Simulation summary

We ran rev-vdW-DF2//r2SCAN+rVV10 on the reaction O-H* + GeCl4 + pyridine → O-GeCl3* + pyridine·HCl (first ligand exchange) on α-cristobalite SiO2(101) surface with 4.9 single silanol groups/nm² (periodic cell with a 1.63 nm² cross section) (remark: not checked against measurements) and found that its E_coads of both molecules prior to reaction, negative for binding is -1.31 eV, its E(separated products) − E(separated reactants) is -0.25 eV, its reaction energy from separated reactants to separated products at the most favorable site found is -0.47 eV, its energy of the adsorbed products relative to the separated reactants, prior to desorption is -1.49 eV and its E_des of the gas-phase product is 1.24 eV.

We ran HSE06-D3(BJ)//r2SCAN+rVV10 with a ωB97M-V cluster correction on the etch step (*N)2(*NH)Si(OH) + HF(g) + NH3(g) → (*N)2SiF(OH)···*NH2 + NH3(g) (HF adding across the Si-N back bond (to *NH), with NH3 as the proton's relay) on (0001) surface of β-Si3N4 terminated by OH (6.0 nm⁻²) and NH (6.0 nm⁻²) (periodic slab with a lateral area of 1.50 nm²) (remark: not checked against measurements; a proton is already shared or passed in the adsorbed state; the surface is metastable, as it has a lower form) and found that its total adsorption energy of the two co-adsorbed reactants (negative for exothermic adsorption) is -1.32 eV.